Computed values

Q: What does r2SCAN give for a Cl(i) center in Sr4Zr4O11 (space group No. 6) (remark: may include the filling of a band, for that concentration alone)?
A: The interstitial chlorine binding energy is 2.46 eV.

Task: estimate the r2SCAN result for a Cl(i) center in alpha-NiS.
Answer: interstitial chlorine binding energy -3.87 eV, lattice volume expansion due to a single chlorine interstitial 26.7 Å^3 and change in total magnetic moment of the cell on adding one Cl atom 0.93 Bohr magnetons

Q: What does r2SCAN give for a Cl(i) center in InIr2O6 (space group No. 11) (remark: may include the filling of a band)?
A: The interstitial chlorine binding energy is -3.44 eV.

Task: estimate the r2SCAN result for a Cl(i) center in Hf3AlC2 MAX phase (space group No. 194).
Answer: interstitial chlorine binding energy 0.28 eV, lattice volume expansion due to a single chlorine interstitial 13.4 Å^3 and change in total magnetic moment of the cell on adding one Cl atom 0.00 Bohr magnetons

Task: estimate the r²SCAN+rVV10 result for a Cl(i) center in ordered Mg0.25Cd0.75Te (space group No. 215).
Answer: interstitial chlorine binding energy -0.19 eV, lattice volume expansion due to a single chlorine interstitial 19.5 Å^3 and change in total magnetic moment of the cell on adding one Cl atom 0.00 Bohr magnetons

Q: What does r²SCAN+rVV10 give for a Cl(i) center in Hf2Te3 (space group No. 148)?
A: The interstitial chlorine binding energy is -0.34 eV, the lattice volume expansion due to a single chlorine interstitial is 32.5 Å^3 and the change in total magnetic moment of the cell on adding one Cl atom is 0.00 Bohr magnetons.

Task: estimate the r2SCAN result for a Cl(i) center in Sc2MgO (space group No. 166).
Answer: interstitial chlorine binding energy 1.47 eV, lattice volume expansion due to a single chlorine interstitial 13.2 Å^3 and change in total magnetic moment of the cell on adding one Cl atom 0.00 Bohr magnetons

Task: estimate the r2SCAN result for a Cl(i) center in Sr2GeO4 (space group No. 33) (remark: with one O atom pushed out of its site).
Answer: interstitial chlorine binding energy -1.95 eV and lattice volume expansion due to a single chlorine interstitial 28.4 Å^3

Task: estimate the r2SCAN result for a Cl(i) center in BaCu8P4 (space group No. 87) (remark: with the framework broken).
Answer: interstitial chlorine binding energy -1.15 eV

Task: estimate the r2SCAN result for interstitial Cl in HfZr3N (space group Pmn21).
Answer: interstitial chlorine binding energy 1.49 eV, lattice volume expansion due to a single chlorine interstitial 15.3 Å^3 and change in total magnetic moment of the cell on adding one Cl atom 0.00 Bohr magnetons

Task: estimate the r2SCAN result for interstitial Cl in Nb3N (space group Pnma).
Answer: interstitial chlorine binding energy -1.28 eV, lattice volume expansion due to a single chlorine interstitial 13.0 Å^3 and change in total magnetic moment of the cell on adding one Cl atom 0.00 Bohr magnetons

Q: What does r2SCAN give for interstitial Cl in La3Ni2Cu3 (space group Cmcm)?
A: The interstitial chlorine binding energy is 2.55 eV, the lattice volume expansion due to a single chlorine interstitial is 17.4 Å^3 and the change in total magnetic moment of the cell on adding one Cl atom is 0.00 Bohr magnetons.

Task: estimate the PBEsol result for a Cl(i) center in Sc3RhO (space group No. 63) (remark: with one O atom pushed out of its site).
Answer: interstitial chlorine binding energy 0.75 eV and lattice volume expansion due to a single chlorine interstitial 27.5 Å^3

Task: estimate the r2SCAN result for a Cl(i) center in Zr3GaC (space group No. 63).
Answer: interstitial chlorine binding energy -0.96 eV, lattice volume expansion due to a single chlorine interstitial 20.7 Å^3 and change in total magnetic moment of the cell on adding one Cl atom 0.00 Bohr magnetons

Q: What does r2SCAN give for interstitial Cl in Sr4Ti3O10 (space group I4/mmm) (remark: with one O atom pushed out of its site, with the framework broken)?
A: The interstitial chlorine binding energy is -2.16 eV.

Q: What does r²SCAN+rVV10 give for a Cl(i) center in Ba2Zn2P3 (space group No. 12) (remark: may include the filling of a band, with the framework broken)?
A: The interstitial chlorine binding energy is 1.74 eV.